DFT results

monoclinic Cs2TaF2Br4(110) surface in C2/m, t_film = 18.3 Å by HSE06 -> workfunction 3.62 eV
tetragonal RuNi4(110) surface in I4/m, t_film = 4.0 Å by LDA -> workfunction 4.54 eV